Simulation summary

bare Ru(0001), reaction HfCl4 → HfCl3* + Cl* at a full inhibitor layer of butylamine (bound by BuNH2 → C4H10N* + ½ H2; 2.5 per nm²), less one molecule per cell,, 1.57 nm² cell, gas at 10 Pa by transition-state theory on optB88-vdW//r2SCAN+rVV10 (remark: not checked against measurements; the product can fall back, so it assumes a further step that takes 1 s; with estimated vibrations) => log10(r_net / s⁻¹) per site at 150 °C, competing reactions neglected -1.3, log10(r_net / s⁻¹) per site at 250 °C, competing reactions neglected -0.9, log10(r_net / s⁻¹) per site at 350 °C, competing reactions neglected -0.7
hydroxyl-covered anatase TiO₂(001) with a terminal OH density of 4.7 × 10¹⁴ cm⁻², surface Ti atom (bonded to 4 O, and to O of the adsorbate; 1.5 Å below the adsorbate-free surface's top heavy atom) beside the adsorbed product of the step OH* + CF3COOH → O2CCF3* + H2O, coverage 0.78 per nm² by r2SCAN ΔSCF on r2SCAN+rVV10 geometries (remark: its lab check passed, but had no case like this; the real surface's full reconstruction is left out; the product may have lower forms; less sure for a transition metal in a compound) => Ti 2p3/2 binding energy shift relative to the substrate peak -0.07 eV, ΔBE_initial(Ti 2p3/2) vs. substrate peak -0.27 eV, final-state term of ΔEB(Ti 2p3/2) relative to the substrate peak 0.20 eV
orthorhombic TiCuGe (space group Pnma), r2SCAN structure, axes b < a < c by r2SCAN with spin–orbit coupling => ballistic conductance per unit area across the (001) plane 0.321 ×10¹⁵ S/m², ballistic conductance per unit area across the (100) plane 0.472 ×10¹⁵ S/m², ballistic conductance per unit area across the (010) plane 0.332 ×10¹⁵ S/m², ballistic conductance per unit area across the (110) plane 0.366 ×10¹⁵ S/m², ballistic conductance per unit area across the (101) plane 0.438 ×10¹⁵ S/m², ballistic conductance per unit area across the (011) plane 0.331 ×10¹⁵ S/m²
CF₃CFCH + F dissociation channel of the isolated CF₃CF=CHF molecule, parent molecule: (Z)-1,2,3,3,3-pentafluoropropene by B2GP-PLYP-D3(BJ)//ωB97X-D3(BJ) (remark: not checked against measurements) => energy required to break the bond at T = 0 K 5.17 eV
Co6 adsorbed on single-layer 1T-PtSe₂, lowest heaped or upright form by r2SCAN+rVV10 => r_min(Co-Co) within the cluster 2.34 Å, shortest interatomic distance to Se in the surface 2.38 Å, cluster net charge from Bader analysis 1.47 e, Hirshfeld-partitioned net spin moment on the supported cluster 12.0 μ_B, E_adh (vs. isolated cluster at its as-adsorbed geometry, positive if bound) 5.45 eV
fluorinated silica glass (SiOF) at 7 at.% F (simulated as Si₃₆F₈O₆₈), one NO molecule, at one cell's lowest site, centred 2.82 Å from the nearest atom of the undisturbed glass, closest contact O to F 2.89 Å by PBE0-D3(BJ) on r2SCAN+rVV10 geometries (remark: not checked against measurements; the glass is a bond-switching model; the search can miss sites where the gas takes an electron or reacts) => insertion energy (from the gas phase, negative when bound) -0.26 eV
Cl + Re system (two neutral atoms in free space), lowest electronic state found, head-on collision, by centre-of-mass energy by scalar-relativistic r2SCAN (remark: not checked against measurements) => minimum internuclear distance at a collision energy of 300 eV 0.827 Å, minimum internuclear distance at a collision energy of 1000 eV 0.592 Å, minimum internuclear distance at a collision energy of 3000 eV 0.4191 Å
bare Co(0001) surface, reaction [C6H5N]H* + HfCl4 → [C6H5N]HfCl3* + HCl at a full inhibitor layer of aniline (bound by aniline → C6H6N* + ½ H2; 2.0 per nm²), 1.47 nm² cell by r2SCAN+rVV10 (remark: not checked against measurements; from a constrained structure, not a true saddle; the true top may be higher) => energy of the transition state with respect to the separated reactants -0.33 eV, reaction barrier from the adsorbed state 1.79 eV
Ga dangling bond back-bonded to three N atoms near the Al₂SiO₅/GaN(0001) interface, 0.8 Å into the GaN from interface 1, the Ga face, (0001), of GaN against Al2SiO5 by DFT-HSE06 (remark: one site in one model; this method failed its lab check on Si and SiC) => effective Hubbard correlation energy U of the defect at charge 0 0.61 eV
amorphous SiO₂ with 4.1 Si-CH₃ groups/nm², In atom (in C2H6In; bonded to 2 C, and to O of the surface) of reacted InMe3 (split into C2H6In (on O) and CH3 (on Si)), coverage 0.69 per nm² by r2SCAN+rVV10 (remark: one small patch, and a learned potential made the glass; other products may be lower) => r(In-C) 2.14 Å, In(adsorbate)-O(surface) bond distance 2.04 Å, vertical distance above the highest heavy atom of the adsorbate-free surface -0.7 Å
gaseous AsMe2(SMe), name: (methanethiolato)dimethylarsine by B2GP-PLYP-D3(BJ)//ωB97X-D3(BJ) (remark: not checked against measurements; the ion is at best metastable) => adiabatic electron affinity Eea -0.24 eV, VDE of the anion 0.95 eV
gaseous GaF2Cl⁻, doublet, anion of: chlorodifluorogallium by ωB97X-D3(BJ) => Hirshfeld charge on Ga 0.21 e, partial charge per F atom (Hirshfeld) -0.41 e, Hirshfeld charge on Cl -0.40 e, Hirshfeld atomic spin population of gallium 0.75, Hirshfeld spin population ρ_spin of each F 0.07, Hirshfeld atomic spin population of chlorine 0.11
HNMe2 adsorbed on hydroxylated β-Ga2O3(010), with 5.8 terminal OH and 5.8 bridging OH per nm², coverage 0.73 per nm², intact by r2SCAN+rVV10 => d_min(N_ads-Ga_surf) 2.17 Å, shortest donor-H-to-acceptor distance in N-H···O hydrogen bonds from the adsorbate 2.16 Å, largest change in d(C–N) from the free to the adsorbed molecule 0.026 Å, largest change in d(C–H) from the free to the adsorbed molecule -0.010 Å
orthorhombic Re₃Ge₇ (space group Cmcm), r2SCAN structure, axes a < b < c by r2SCAN + Boltzmann transport with a constant mean free path (remark: not checked against measurements) => transverse orbital magnetoresistance ratio averaged over three axes for field times mean free path of 100 T nm 1.2 %, transverse orbital magnetoresistance ratio averaged over three axes for field times mean free path of 1000 T nm 70 %, longitudinal orbital magnetoresistance Δρ/ρ at Bℓ = 100 T nm, averaged over three axes 0.095 %, longitudinal orbital magnetoresistance Δρ/ρ at Bℓ = 1000 T nm, averaged over three axes 2.4 %
Cl-substituted m-HfO₂(1̄11), initially bare, with 5.3 O per nm² removed and 2 Cl added for each, removal of one surface atom as HfCl4(g), 1.31 nm² cell by r2SCAN+rVV10 (remark: not checked against measurements; a rebuilt layer, which a real surface needn't reach; an upper bound) => lowest-energy removal cost among the sites examined, any ligands taken off the surface 1.32 eV
aqueous GeH(GeH₃)₂–H + F⁻ reaction (Ge–H scission, cluster model of germanium), 2 further explicit waters, etchant at 1 mol/L, direct path with no adduct by PBE0-D3(BJ)/SMD//B3LYP-D4 (remark: this method missed its lab check; the change with temperature is unreliable; ωB97M-V's barriers for Ge and SiGe are far above those from measured etch rates) => log10 of the Eyring rate constant per bond (s⁻¹) at 80 °C and 1 M etchant -12.1